crystal & system & theory & remark & reaction threshold energy from thermochemistry at 0 K [eV] \\
\hline
the gas-phase dissociative electron attachment e⁻ + CH2OMe → HCHO + CH3⁻ & parent molecule: methoxymethyl radical & B2GP-PLYP-D3(BJ)//ωB97X-D3(BJ) & not checked against measurements & 0.36 \\
the gas-phase ion-pair formation e⁻ + CH2Br2 → CHBr2⁺ + H⁻ + e⁻ & - & B2GP-PLYP-D3(BJ)//ωB97X-D3(BJ) & not checked against measurements & 11.56 \\
NH2⁻ formation from RhCl2(NH2) by gas-phase DEA with loss of neutral RhCl2 & - & ωB97M-V//ωB97X-D3(BJ) & not checked against measurements; a ground state's spin is unsure & 1.29 \\
dissociative electron attachment to gas-phase RhBr(CO)$_2$ producing RhBr(CO)⁻ and CO & - & CCSD(T)//ωB97X-D3(BJ) & not checked against measurements & -1.05 \\
the gas-phase dissociative electron attachment e⁻ + SO2Br2 → SOBr2⁻ + O & - & B2GP-PLYP-D3(BJ)//ωB97X-D3(BJ) & not checked against measurements & 1.14 \\
gas-phase dissociative electron attachment e⁻ + MoCl4(OMe) → MoCl3(OMe) + Cl⁻ & - & r2SCAN-D4//ωB97X-D3(BJ) & not checked against measurements & -0.96 \\
dissociative electron attachment to gas-phase MgCl(OH) yielding Cl⁻ and Mg(OH) & - & ωB97M-V//ωB97X-D3(BJ) & not checked against measurements & 1.29 \\
gas-phase dissociative ionization e⁻ + Ir(MeCp)(C2H4)2 → Ir(C2H4)2⁺ + MeCp + 2 e⁻ & - & B2GP-PLYP-D3(BJ)//ωB97X-D3(BJ) & not checked against measurements; a ground state's spin is unsure & 11.47 \\
gas-phase ion-pair formation e⁻ + nBuOH → CH2CH2OH⁺ (rearranged) + C2H5⁻ + e⁻ & parent molecule: 1-butanol & PBE0-D3(BJ)//ωB97X-D3(BJ) & not checked against measurements & 10.38 \\
gas-phase ion-pair formation e⁻ + GaF3(PMe3) → GaF2(PMe3)⁺ + F⁻ + e⁻ & - & PBE0-D3(BJ)//ωB97X-D3(BJ) & not checked against measurements & 8.40 \\
gas-phase dissociative ionization e⁻ + 4-MeOC6H4NH2 → C6H6N (SMILES Nc1cc[c]cc1) + OCH3⁺ (rearranged) + 2 e⁻ & parent molecule: 4-methoxyaniline & ωB97M-V//ωB97X-D3(BJ) & - & 11.47 \\
gas-phase dissociative electron attachment e⁻ + Fe(CO)4(CNMe) → Fe(CO)4 + CNMe⁻ (as loosely held pieces) & CNMe: methyl isocyanide & ωB97M-V//ωB97X-D3(BJ) & not checked against measurements; far from the other functionals; the double hybrid and the other functionals disagree; a ground state's spin is unsure & 1.80 \\
gas-phase dissociative ionization e⁻ + RhMeF → RhF + CH3⁺ + 2 e⁻ & - & r2SCAN-D4//ωB97X-D3(BJ) & not checked against measurements; an electronic state is unsure & 12.43 \\
gas-phase dissociative electron attachment e⁻ + RuMeCl2 → RuCl2⁻ + CH3 & - & B2GP-PLYP-D3(BJ)//ωB97X-D3(BJ) & not checked against measurements & -0.78 \\
dissociative electron attachment to gas-phase InH$_2$ yielding H⁻ and InH & - & B2GP-PLYP-D3(BJ)//ωB97X-D3(BJ) & not checked against measurements & 0.80 \\
gas-phase dissociative ionization e⁻ + NEtMe2 → NEtMe + CH3⁺ + 2 e⁻ & parent molecule: ethyldimethylamine & PBE0-D3(BJ)//ωB97X-D3(BJ) & - & 13.10 \\